| Crystal | Theory | me* [m₀] |
|---|---|---|
| orthorhombic perovskite CrScO₃ | r²SCAN+U | 1.80 |